{"compound": "L12 PtPd3", "space_group": "Pm-3m", "system": "-1% biaxial strain in the (001) plane", "method": "DFT-LDA", "calculated E_gap [eV]": 0.00}
{"compound": "WMo3SSe7", "space_group": "P3m1", "method": "DFT-LDA", "remark": "doubtful: it includes the strain energy of another functional's geometry", "formation enthalpy [eV atom⁻¹]": -0.74}